* Li13Mg3Pd5Ge5Te3 in R3m: r2SCAN+rVV10 crystallographic density Dx 4.94 g cm⁻³, formation energy ΔEcp relative to the most competing phases 41 meV/atom, E_coh per atom 3.34 eV/atom, density of states at the Fermi level 0.23 per eV per atom
* Tl2BaTe2 in R-3m: HSE06 Nv*K* for holes (HSE06) 1.0, smallest eigenvalue of the HSE06 hole effective mass tensor 0.25 mₑ, largest eigenvalue of the HSE06 hole effective mass tensor 0.61 mₑ, min[E_VB1(k) − E_VB2(k)] for the top two valence bands near the VBM (HSE06) 0.77 eV, assured hole Fermi surface complexity factor (HSE06) 1.0, assured hole density-of-states effective mass (HSE06) 0.31 mₑ
* mercury sulfide in C2/c, temperature: 300: r2SCAN+rVV10 c-axis phonon thermal conductivity κph at T = 300 K (Boltzmann transport equation, r²SCAN meta-GGA) 1.23 W m-1 K-1
* NH4K6Na4Tl4Be6AlF30 in Cm: r2SCAN+rVV10 formation energy per atom -2.94 eV/atom
* Zr2O3S in P4/nmm: r2SCAN with independent particles and HSE06's gap, where absorption reaches 1 per μm photon energy at which the absorption coefficient reaches 1 μm⁻¹ 2.83 eV
* cinnabar-type mercury selenide: r²SCAN computed smallest direct gap 1.37 eV; vs measured: HgSe (F-43m): band gap = 0.0 eV (zero-gap material)
* ordered Rb0.5Na0.5MoO2 in R-3m, temperature: 300: r2SCAN+U (remark: without scattering by spins) lattice thermal conductivity along the most conductive direction at 300 K (BTE, r2SCAN+U) 18.07 W m-1 K-1, κl,avg (300 K, isotopically pure, BTE, r²SCAN+U) 14.43 W m-1 K-1, lattice thermal conductivity along the a axis at 300 K from the Boltzmann transport equation with r2SCAN+U 18.07 W m-1 K-1, b-axis lattice thermal conductivity κl at T = 300 K from Boltzmann transport theory at the r²SCAN+U level 18.07 W m-1 K-1, c-axis lattice thermal conductivity at 300 K from the Boltzmann transport equation with r2SCAN+U 4.78 W m-1 K-1
* Ti5Si3 in P63/mcm, (11-22) surface: r²SCAN surface energy γ 2.17 J m-2
* LiAlTiO4 in P212121: r2SCANh computed band gap Eg 4.89 eV
* Be16BC7 in R3m: r²SCAN cell volume per atom 6.9 Å³/atom
* Cr2Ti2O7 in P-1: r2SCAN+U crystallographic density Dx 4.59 g cm⁻³, formation energy ΔEcp relative to the most competing phases 38 meV/atom
* Li3Mn3Sn2 in Cmmm, (111) surface: r²SCAN surface energy γ 0.85 J m-2
* (321)-oriented Li4Be3B3 surface in Im-3m: r²SCAN surface energy γ 0.62 J m-2
* Cs2Cl in R-3m: vdW-DF3-opt2 formation energy per atom -1.39 eV/atom
* Be3As2 in P42/nmc, temperature: 900, bands: hse06, carriers: holes, doping: 19: perturbation theory (r2SCAN) ε∞ (AMSET input) 9.6
* (11-20)-oriented barium hexafluorohafnate surface in R-3: r²SCAN surface energy γ 0.27 J m-2
* Rb3Po4O12 in Im-3m: r²SCAN cell volume per atom 15.8 Å³/atom
* YSF in P-6m2: r²SCAN compression modulus 110 GPa
* (110)-oriented Rb2TeS2 surface in Cmc21: r2SCAN+rVV10 surface energy γ 0.32 J m-2
* BaSiC in F-43m: r²SCAN cell volume per atom 24.5 Å³/atom
* (031)-oriented V2BeSi3 surface in C2221: r²SCAN work function φ 4.16 eV
* (100)-oriented normal spinel magnesium indium oxide surface: r²SCAN (remark: may be polar) surface energy γ 1.66 J m-2
* (NF3)(CF4) in R3m: r2SCAN+rVV10 formation energy per atom -1.37 eV/atom
* Bi2Nb3Te5 in I-43m, temperature: 300: Boltzmann equation in PET-MAD, on a structure that the potential relaxed and DFT didn't average lattice thermal conductivity at 300 K from the Boltzmann transport equation with a machine-learned potential 5.81 W m-1 K-1, MLIP-BTE lattice thermal conductivity κL in the best-conducting direction at 300 K 5.81 W m-1 K-1, smallest principal value of the MLIP-based BTE lattice thermal conductivity tensor at 300 K 5.81 W m-1 K-1, lattice thermal conductivity anisotropy ratio κ_max/κ_min at 300 K (BTE, machine-learned potential) 1.00, direction-averaged LTC in the isotopically pure limit at 300 K (MLP-based phonon BTE) 5.86 W m-1 K-1, average phonon linewidth-to-frequency ratio at 300 K from the Boltzmann transport equation with a machine-learned interatomic potential 0.67 %